Computed values

[B3LYP-D4/C-PCM with 12 explicit outer waters] aqueous [CoCl3(H2O)3]⁻, octahedral, quartet: average cobalt–chlorine bond length = 2.479 Å, average Co–O distance to the coordinated water molecules = 2.179 Å, number of H-bonds donated by the solute to the outer waters = 5, hydrogen-bond number N_HB (donor: outer waters, acceptor: solute) = 9